crystal; symmetry; system; functional; remark; result
freestanding Hf0.5Zr0.5O2 membrane with (100) faces and 6 cation layers, derived from the monoclinic P21/c polymorph; -; Hf and Zr in alternate planes, with 2 H2O taken up on each face per 27 Å² cell; one-shot HSE06 on r²SCAN+rVV10 orbitals and geometries; the same calculation in r2SCAN+rVV10 missed its lab check; "γ_surf (mean of both faces, relative to the crystal and free H2O at 0 K) -0.02 J m⁻²; reaction energy per H2O taken up by the bare film (negative if exothermic) -1.487 eV"
hafnium monosilicide; Pnma, No. 62; (011) facet, outer planes as cut: Hf2/Si2/Si2/Hf2 at depths of 0.0/0.8/1.5/2.3 Å, axes: 6.9 × 3.8 × 5.2 Å; rev-vdW-DF2; not checked against measurements; γ_surf 2.36 J m⁻²